Crystal  System  Functional  Remark  In 3d core-level shift (CLS) referenced to the same atom in the defect-free cell [eV]  Initial-state In 3d binding energy shift relative to the same atom in the defect-free structure [eV]  Final-state (screening) contribution to the In 3d binding energy shift relative to the same atom in the defect-free structure [eV]
a-HfO2/a-In2O3 stack  In atom (bonded to 5 O at 2.08 to 2.19 Å; 2.3 Å from the defect's centre; 1.3 Å into the amorphous In2O3 from the interface) at an O vacancy (charge +2; 2.6 Å into the amorphous In2O3 from the interface) in a stack  PBEsol ΔSCF on HSE06 geometries  atoms' shifts narrowly missed their lab check; one small model of the interface; includes a wider rearrangement of the stack  0.50  0.51  -0.01